In₂Zr₄CO (P3̄m1) by DFT-r2SCAN => C11 223 GPa, C12 71.3 GPa, C13 94.8 GPa, C33 214 GPa, C44 71.9 GPa, C14 12.0 GPa
Al₄AuLa (Cmcm) by DFT-r2SCAN => C44 51.8 GPa, C55 69.2 GPa, C66 47.3 GPa
ordered RuTe₀.₅Se₁.₅ (Pm) by r2SCAN+rVV10 => C44 64.7 GPa, C55 21.6 GPa, C66 22.4 GPa, C15 -2.8 GPa, C25 9.7 GPa, C35 -13.7 GPa
HfInCuSe₃ (P2₁/m) by DFT-r2SCAN => C44 25.0 GPa, C55 16.9 GPa, C66 15.6 GPa, C15 0.4 GPa, C25 -0.5 GPa, C35 19.4 GPa
trimagnesium diarsenate (P2₁/c) by DFT-r2SCAN => C11 189 GPa, C12 51.8 GPa, C13 61.7 GPa, C22 121 GPa, C23 27.2 GPa, C33 105 GPa
AgPd₃B (Pm3̄m) by DFT-r2SCAN => C11 292 GPa, C12 97.4 GPa, C44 39.4 GPa
SnIr₂LaAs (P4/nmm) by DFT-r2SCAN => C11 233 GPa, C12 94.2 GPa, C13 110 GPa, C33 223 GPa, C44 49.0 GPa, C66 53.3 GPa
Mg4Pt7Ge6 (Im-3m) by DFT-r2SCAN => C11 233 GPa, C12 100 GPa, C44 65.1 GPa
CaP₂ (P2₁/c) by DFT-r2SCAN => C46 -6.0 GPa
MoTiB (Cmcm) by DFT-r2SCAN => C11 424 GPa, C12 138 GPa, C13 105 GPa, C22 472 GPa, C23 105 GPa, C33 508 GPa
strontium tellurite (C2) by DFT-r2SCAN => C46 2.4 GPa
ZnV₂Ti₃ (P4/mmm) by DFT-r2SCAN => C11 175 GPa, C12 92.9 GPa, C13 96.1 GPa, C33 171 GPa, C44 84.7 GPa, C66 71.4 GPa
CrKCs₂H₆ (Fm3̄m) by DFT-r2SCAN => C11 39.6 GPa, C12 13.6 GPa, C44 15.7 GPa
Ru₂LaSi₂ (I4/mmm) by DFT-r2SCAN => C11 261 GPa, C12 121 GPa, C13 67.2 GPa, C33 156 GPa, C44 74.9 GPa, C66 119 GPa
SnAlCuS₄ (Imma) by DFT-r2SCAN => C11 153 GPa, C12 35.2 GPa, C13 68.6 GPa, C22 162 GPa, C23 68.8 GPa, C33 126 GPa
La₄SiAsTe₂ (P2/m) by r2SCAN+rVV10 => C44 50.8 GPa, C55 50.9 GPa, C66 37.8 GPa, C15 -20.7 GPa, C25 20.4 GPa, C35 -0.2 GPa